Simulation summary

Cu₉NiPt₂ (space group P3̄m1, #164)
functional: DFT-PBEsol
formation energy from the elements: -0.1 eV/atom

Ag₂Ba (space group P6/mmm, #191)
functional: hybrid DFT (HSE06)
remark: doubtful: it includes the strain energy of another functional's geometry
formation energy from the elements: -0.3 eV/atom